Task: estimate the DD-r2SCAN result for the point defect Ti_i in monoclinic HfO2 (No. 14) (spin state with total moment 0 μB for defect charge 0 and 1 μB for defect charge -1) (remark: the spin is unsure).
Answer: generalised configuration coordinate offset ΔQ between the 0 and -1 charge states 4.47 amu^½ Å and maximum displacement of any atom between the q = 0 and q = -1 geometries 0.47 angstrom